Calculated properties

[r2SCAN+rVV10] initially bare Ru(0001), after adsorbing 11.9 Cl per nm², 0.76 nm² cell (remark: this method missed its lab check on level shifts): vacuum level relative to the Fermi level = 5.82 eV, work function shift with respect to the unmodified surface = 0.74 eV
[r2SCAN+rVV10] initially bare Mo(100), after adsorbing 7.6 F per nm², 0.79 nm² cell (remark: r2SCAN+rVV10's magnetism here may be an artefact; this method missed its lab check on level shifts): vacuum level relative to the Fermi level = 5.35 eV, work function shift with respect to the unmodified surface = 1.20 eV